Simulation summary

r²SCAN gives monoclinic Mg2AgZn2Hg (C2/m) (+2.25% (001) biaxial strain, out-of-plane dimension fixed) (remark: without LO-TO splitting) a highest Γ-point phonon frequency of 228 cm⁻¹.

PET-OMAD-S (machine-learned potential) predicts that zincblende magnesium selenide (at 0.5 gigapascals) (remark: without LO-TO splitting) has a highest Γ-point phonon frequency of 270 cm⁻¹.

r²SCAN gives orthorhombic Al4S4TeSe (Imm2) (remark: without LO-TO splitting) a highest Γ-point phonon frequency of 494 cm⁻¹.

GFN1-xTB (tight binding) predicts that orthorhombic ordered In0.8Al0.2N (Imm2) (uniaxially strained by +2.4% along [010], zero transverse strain) (remark: without LO-TO splitting) has a highest Γ-point phonon frequency of 460 cm⁻¹.

HSE predicts that rhombohedral YCd2SbO6 (R3) (remark: without LO-TO splitting) has a highest Γ-point phonon frequency of 723 cm⁻¹.

r²SCAN predicts that monoclinic CsRbH2S2 (Pm) ((100) plane strained biaxially by +1.5%) (remark: doubtful: the differences between the cells may be largely numerical noise or rounding; without LO-TO splitting) has a highest Γ-point phonon frequency of 2661 cm⁻¹.

HSE predicts that rhombohedral KMg4Bi3 (R-3m) (remark: without LO-TO splitting) has a highest Γ-point phonon frequency of 288 cm⁻¹.

r²SCAN predicts that Cs3ClI2 (P-3m1) (remark: without LO-TO splitting) has a highest Γ-point phonon frequency of 112 cm⁻¹.

r2SCAN+D3(BJ)-ATM gives SrV2PdO8 (P-3) (remark: without LO-TO splitting) a highest Γ-point phonon frequency of 958 cm⁻¹.

PET-OMat-S (machine-learned potential) predicts that orthorhombic Ag2HgGeS2Te2 (Fmm2) (remark: without LO-TO splitting) has a highest Γ-point phonon frequency of 317 cm⁻¹.

MACE-MPA-0 (machine-learned potential) gives cubic ZrAgZn4 (F-43m) (remark: without LO-TO splitting) a highest Γ-point phonon frequency of 245 cm⁻¹.

GGA-PBEsol predicts that orthorhombic LuTaN2O (Pmc21) (remark: without LO-TO splitting) has a highest Γ-point phonon frequency of 915 cm⁻¹.

AM05 gives trigonal Sc3Pt2 (P-3m1) (remark: without LO-TO splitting) a highest Γ-point phonon frequency of 252 cm⁻¹.

GGA-PBEsol gives rhombohedral CaMnSi2O6 (R-3) (uniaxially strained by -2% along [11-20]) (remark: without LO-TO splitting) a highest Γ-point phonon frequency of 1046 cm⁻¹.

r2SCAN+rVV10 gives trigonal Sr2MnI6 (P-31m) (remark: without LO-TO splitting) a highest Γ-point phonon frequency of 152 cm⁻¹.

N12 gives CdHg4Se5 (I-4) (remark: without LO-TO splitting) a highest Γ-point phonon frequency of 176 cm⁻¹.